Calculated properties

Ba2CdAs2 (Cmc21), (100) surface, 9.1 Å film by HSE06@PBE => conduction band minimum below the vacuum level 2.69 eV
thenardite (Na2SO4) (Fddd), (001) surface, 12.3 Å film by DFT-PBEsol => conduction band minimum below the vacuum level 2.14 eV